We ran r2SCAN on an extra Rh atom in amorphous SiOₓ with x = 1.5 (Fermi level at mid-gap) (remark: not checked against measurements; the glass is a bond-switching model; no lower charge was tried) and found that its most stable charge state is 0.00 e.
We ran HSE06 on r²SCAN geometries on Ti interstitial in a-Si₄O₅N₂ (Fermi level at mid-gap) (remark: not checked against measurements; a learned potential made the glass; no lower charge was tried) and found that its most stable charge state is 0.00 e.
We ran HSE06 on r²SCAN geometries on Ca interstitial at the Lomer dislocation in Si (Fd3̄m) (Burgers vector 1/2⟨110⟩, line along ⟨110⟩, glide plane (001), core structure: 5/7 ring, one defect per 15.4 Å of line) (remark: not checked against measurements; the crystal between the cell's cores is strongly sheared) and found that its most stable charge state (at the core, Fermi level at mid-gap) is 2 e, its most stable charge state (in the bulk, Fermi level at mid-gap) is 2 e, its transition level above the bulk valence band (+2/0, at the core) is 0.80 eV and its transition level above the bulk valence band (+2/+1, in the bulk) is 0.92 eV.
We ran HSE06 on r²SCAN geometries on an extra Ni atom in organosilicate glass (SiCOH) with one methyl group to each Si (Fermi level at mid-gap) (remark: not checked against measurements; the glass is a bond-switching model; a higher charge may be more stable) and found that its most stable charge state is 1 e.
We ran HSE06 on r²SCAN geometries on As-site Sb at the 30° Ga-core Shockley partial in GaAs (F4̄3m) (Burgers vector 1/6⟨112⟩, line along ⟨110⟩, glide plane (111), core structure: glide set, with its core atoms paired along the line, one defect per 16.0 Å of line) (remark: not checked against measurements) and found that its most stable charge state (at the core, Fermi level at mid-gap) is 0.00 e and its most stable charge state (in the bulk, Fermi level at mid-gap) is 0.00 e.
When Ge interstitial in a-Ta₃N₅ (Fermi level at mid-gap) is calculated with r²SCAN+rVV10 on r²SCAN geometries (remark: not checked against measurements; a learned potential made the glass), the most stable charge state is 4 e.
We ran r²SCAN+rVV10 on r²SCAN geometries on Co interstitial in a-ZrO₂ (Fermi level at mid-gap) (remark: not checked against measurements; a learned potential made the glass) and found that its most stable charge state is 2 e.
We ran PBEsol on r²SCAN geometries on an extra Ru atom in amorphous As2Se3 (Fermi level at mid-gap) (remark: the same calculation in r2SCAN missed its lab check; a learned potential made the glass; charge or spin leaves the guest in some cells; the guest binds to a flaw of the glass in some cells; this method may prefer other sites) and found that its most stable charge state is 0.00 e.
When an extra Ir atom in methyl-doped organosilicate glass (SiCOH) at one CH3 to three Si (Fermi level at mid-gap) is calculated with HSE06 on r²SCAN geometries (remark: not checked against measurements; the glass is a bond-switching model), the most stable charge state is 0.00 e.
When an extra In atom in amorphous HfO2 (Fermi level at mid-gap) is calculated with r²SCAN+rVV10 on r²SCAN geometries (remark: not checked against measurements; a learned potential made the glass), the most stable charge state is 3 e.
When an extra Rh atom in amorphous Ge2As3Se5 (Fermi level at mid-gap) is calculated with HSE06 on r²SCAN geometries (remark: not checked against measurements; a learned potential made the glass; no lower charge was tried; the guest binds to a flaw of the glass in some cells), the most stable charge state is 1 e.
We ran PBEsol on r²SCAN geometries on La interstitial in a-Y₂O₃ (Fermi level at mid-gap) (remark: not checked against measurements; a learned potential made the glass) and found that its most stable charge state is 3 e.
We ran HSE06 on r²SCAN geometries on an extra Ta atom in organosilicate glass (SiCOH) whose bridges are one-quarter CH₂ (Fermi level at mid-gap) (remark: not checked against measurements; the glass is a bond-switching model; no lower charge was tried) and found that its most stable charge state is 1 e.
We ran HSE06 on r²SCAN geometries on Mo on Si's site at the Si core of the 90° Shockley partial in SiC (F-43m) (Burgers vector 1/6⟨112⟩, line along ⟨110⟩, glide plane (111), core structure: glide set, with the double-period reconstruction, one defect per 12.3 Å of line) (remark: not checked against measurements) and found that its most stable charge state (at the core, Fermi level at mid-gap) is 1 e, its most stable charge state (in the bulk, Fermi level at mid-gap) is 1 e, its transition level above the bulk valence band (+1/0, at the core) is 1.16 eV, its transition level above the bulk valence band (+2/+1, in the bulk) is 0.61 eV and its transition level above the bulk valence band (+1/0, in the bulk) is 1.27 eV.
We ran r2SCAN on an extra Co atom in amorphous Si4O5N2 (Fermi level at mid-gap) (remark: not checked against measurements; a learned potential made the glass; charge or spin leaves the guest in some cells) and found that its most stable charge state is 0.00 e.
We ran HSE06 on r²SCAN geometries on a C vacancy in the core of the 90° partial dislocation of Shockley type in C (Fd3̄m) (Burgers vector 1/6⟨112⟩, line along ⟨110⟩, glide plane (111), core structure: glide set, with the double-period reconstruction, one defect per 10.1 Å of line) (remark: not checked against measurements) and found that its most stable charge state (at the core, Fermi level at mid-gap) is 0.00 e, its most stable charge state (in the bulk, Fermi level at mid-gap) is -1 e, its transition level above the bulk valence band (+1/0, at the core) is 0.27 eV, its transition level above the bulk valence band (0/-1, at the core) is 2.81 eV, its transition level above the bulk valence band (-1/-2, at the core) is 4.13 eV and its transition level above the bulk valence band (+2/+1, in the bulk) is 0.24 eV.
When Ca interstitial in a-HfO₂ (Fermi level at mid-gap) is calculated with r2SCAN (remark: not checked against measurements; a learned potential made the glass), the most stable charge state is 2 e.
We ran r²SCAN+rVV10 on r²SCAN geometries on an interstitial Ta impurity in carbon-doped silicon oxide (SiCOH) with 2 CH3 per 3 Si (Fermi level at mid-gap) (remark: not checked against measurements; the glass is a bond-switching model; a higher charge may be more stable) and found that its most stable charge state is 1 e.
When In-site Ga at the 90° P-core Shockley partial in InP (F4̄3m) (Burgers vector 1/6⟨112⟩, line along ⟨110⟩, glide plane (111), core structure: glide set, with the double-period reconstruction, one defect per 16.7 Å of line) is calculated with HSE06 on r²SCAN geometries (remark: not checked against measurements), the most stable charge state (at the core, Fermi level at mid-gap) is 0.00 e and the most stable charge state (in the bulk, Fermi level at mid-gap) is 0.00 e.
When Pt interstitial in a-Si₂N₂O (Fermi level at mid-gap) is calculated with DD-PBE0 on r²SCAN geometries (remark: not checked against measurements; a learned potential made the glass; the guest binds to a flaw of the glass in some cells), the most stable charge state is 0.00 e.
When Ta interstitial in a-Al₂O₃ (Fermi level at mid-gap) is calculated with DD-PBE0 on r²SCAN geometries (remark: not checked against measurements; a learned potential made the glass; a higher charge may be more stable), the most stable charge state is 4 e.
When Y interstitial in a-La₂O₃ (Fermi level at mid-gap) is calculated with r2SCAN (remark: not checked against measurements; a learned potential made the glass), the most stable charge state is 3 e.
When an extra Rh atom in amorphous Al2SiO5 (Fermi level at mid-gap) is calculated with HSE06 on r²SCAN geometries (remark: not checked against measurements; a learned potential made the glass), the most stable charge state is 1 e.
When lead interstitial in hydrogenated silicon nitride glass (SiN:H), 20 at.% hydrogen (Fermi level at mid-gap) is calculated with r²SCAN+rVV10 on r²SCAN geometries (remark: not checked against measurements; the glass is a bond-switching model; no lower charge was tried; the guest binds to a flaw of the glass in some cells), the most stable charge state is 0.00 e.
We ran r2SCAN on an extra Sc atom in hydrogenated amorphous silicon carbide (SiC:H) with 42% H (Fermi level at mid-gap) (remark: not checked against measurements; the glass is a bond-switching model; no lower charge was tried; charge or spin leaves the guest in some cells) and found that its most stable charge state is 0.00 e.
We ran HSE06 on r²SCAN geometries on low-density a-SiO₂ with one extra Rh atom (Fermi level at mid-gap) (remark: not checked against measurements; the glass is a bond-switching model) and found that its most stable charge state is 1 e.
We ran r2SCAN on an added tin atom in amorphous SiO₂ with OH/Si = 1/6 (Fermi level at mid-gap) (remark: not checked against measurements; the glass is a bond-switching model; no lower charge was tried) and found that its most stable charge state is 0.00 e.
We ran r2SCAN on Co interstitial in a-Y₂Si₂O₇ (Fermi level at mid-gap) (remark: not checked against measurements; a learned potential made the glass) and found that its most stable charge state is 2 e.
When Ni interstitial in a-As₂Se₃ (Fermi level at mid-gap) is calculated with HSE06 on r²SCAN geometries (remark: the same calculation in r2SCAN missed its lab check; a learned potential made the glass; the guest binds to a flaw of the glass in some cells), the most stable charge state is 0.00 e.
When tungsten interstitial in hydrogenated silicon nitride glass (SiN:H), 20 at.% hydrogen (Fermi level at mid-gap) is calculated with r2SCAN (remark: not checked against measurements; the glass is a bond-switching model; no lower charge was tried), the most stable charge state is 0.00 e.
When substitutional S on the N site at a perfect basal ⟨a⟩ screw dislocation in AlN (P6₃mc) (Burgers vector 1/3⟨11-20⟩, line along ⟨11-20⟩, core structure: shuffle set, in the middle of a six-membered ring, one defect per 12.4 Å of line) is calculated with HSE06 on r²SCAN geometries (remark: not checked against measurements), the most stable charge state (at the core, Fermi level at mid-gap) is 1 e, the most stable charge state (in the bulk, Fermi level at mid-gap) is 1 e and the transition level above the bulk valence band (+1/-1, at the core) is 4.55 eV.